Calculated properties

Q: What does RPBE ΔSCF on r2SCAN+rVV10 geometries give for a surface Ru atom (bonded to 9 Ru, and to O of the adsorbate; 0.1 Å above the adsorbate-free surface's top heavy atom) beside intact adsorbed N2O on bare Ru(0001) (coverage 0.99 per nm²) (remark: at best metastable, as a reacted form is lower)?
A: The Fermi-referenced Ru 3d5/2 XPS binding energy calibrated to a single measured peak is 279.84 eV and the ruthenium 3d5/2 core-electron binding energy shift (ΔCEBE) from the same level in the substrate is -0.15 eV.